Q: What does GGA-PBE give for NiPt intermetallic in R-3m (spins alternating (11-20) planes) (remark: doubtful)?
A: The N(E) within ~0.4 eV of EF is 1.817 states/eV per atom.

Task: estimate the GFN1-xTB (tight binding) result for Nb3ReS4Se4 in P3m1 (+1% biaxial strain in the (0001) plane) (remark: doubtful: it relaxed to a cell whose proportions differ from the given one's by over 8%).
Answer: N(E) within ~0.4 eV of EF 0.923 states/eV per atom, elastic strain energy 1.353 meV per atom and average in-plane stress (σxx + σyy)/2 (tensile > 0) 1.044 GPa

Q: What does DFT-LDA give for the hafnium cobalt germanide Hf4Co7Ge6 in Im-3m?
A: The N(E) within ~0.4 eV of EF is 0.437 states/eV per atom.

Task: estimate the DFT-LDA result for the rubidium vanadium iron oxide RbVFeO6 in Imma (remark: doubtful).
Answer: N(E) within ~0.4 eV of EF 0.519 states/eV per atom and near-EF spin polarization 30.45 %

Q: What does GGA-PBE give for the cadmium cobalt oxide CdCo2O3 in C2/m (+2% biaxial strain in the (001) plane, other dimensions held)?
A: The N(E) within ~0.4 eV of EF is 0.632 states/eV per atom, the highest spin moment of any atom is 2.378 μB, the elastic strain energy is 8.694 meV per atom and the average in-plane stress (σxx + σyy)/2 (tensile > 0) is 6.964 GPa.

Q: What does GGA-PBE give for Ru11Ni intermetallic in P-6m2?
A: The N(E) within ~0.4 eV of EF is 0.928 states/eV per atom.

Q: What does GGA-PBE give for HfZrAu2Al2 intermetallic in P-62m?
A: The N(E) within ~0.4 eV of EF is 0.455 states/eV per atom.

Q: What does r²SCAN give for the niobium vanadium oxide NbV3O8 in Cm (no spin)?
A: The N(E) within ~0.4 eV of EF is 0.371 states/eV per atom and the relative energy vs. FM start is 317.8 meV per V atom.

Q: What does r²SCAN give for Ga4Al2N3As3 in P3m1 (-3% biaxial strain in the (0001) plane, other dimensions held)?
A: The N(E) within ~0.4 eV of EF is 0.073 states/eV per atom, the elastic strain energy is 23.49 meV per atom and the average in-plane stress (σxx + σyy)/2 (tensile > 0) is -8.075 GPa.

Q: What does GFN1-xTB (tight binding) give for W2MoReS8 in P3m1 (remark: doubtful: it relaxed to a cell whose proportions differ from the given one's by over 8%)?
A: The N(E) within ~0.4 eV of EF is 0.239 states/eV per atom, the GH is 23.25 GPa, the modulus of elasticity (Hill average) is 61.61 GPa, the elastic stiffness coefficient c11 is 154.5 GPa, the elastic stiffness coefficient c12 is 64.09 GPa and the elastic stiffness coefficient c13 is 13.80 GPa.

Task: estimate the PBEsol+D3(BJ) result for AlBP2 in P-6m2 (at 1.5 GPa).
Answer: N(E) within ~0.4 eV of EF 0.289 states/eV per atom

Q: What does rVV10 give for YAl2B3N6 in P-6m2?
A: The N(E) within ~0.4 eV of EF is 0.185 states/eV per atom.

Q: What does GGA-PBE give for the zirconium tantalum niobium nitride ZrTa3Nb4N8 in P3m1 (+1.5% biaxial strain in the (0001) plane, other dimensions held)?
A: The N(E) within ~0.4 eV of EF is 0.255 states/eV per atom, the elastic strain energy is 11.20 meV per atom and the average in-plane stress (σxx + σyy)/2 (tensile > 0) is 10.92 GPa.

Q: What does GGA-PBEsol give for the titanium molybdenum nitride TiMoN2 in P-6 (-1% uniaxial strain along [1-100])?
A: The N(E) within ~0.4 eV of EF is 0.183 states/eV per atom, the elastic strain energy is 1.383 meV per atom and the axial stress under uniaxial loading (tensile positive) is -4.139 GPa.

Task: estimate the r²SCAN result for the niobium tungsten selenide NbWSe4 in C2/m (+1% biaxial strain in the (100) plane) (remark: doubtful).
Answer: N(E) within ~0.4 eV of EF 0.427 states/eV per atom

Task: estimate the GFN1-xTB (tight binding) result for the niobium tungsten molybdenum sulfide NbW2MoS8 in P-6m2.
Answer: N(E) within ~0.4 eV of EF 0.241 states/eV per atom